Simulation summary

Calculations on the point defect Te_O in monoclinic hafnia in #14 (O site with 3 Hf ligands, mean bond length 2.08 Å, net spin moment 0 μB when the charge is 0 and 1 μB when it is -1) with r2SCAN meta-GGA (remark: such energies were too low in their lab check) yield a vertical electron photoionization energy of the defect in charge state -1 of 0.85 eV.
With RPBE, we obtain for fluorine at the coincidence-lattice interface of iridium (111) with the tantalum-terminated (0001) face of WC-type TaN (solute coverage 1 atom per 1.02 nm², 16:13 coincidence cell, 13.9° rotation, TaN strained 2.7% and 2.7%) (remark: not checked against measurements; an idealized interface, with no sites tried inside the TaN) an E_seg at the most favorable segregation site, relative to a substitutional site in bulk Ir (negative if bound) of -3.83 eV.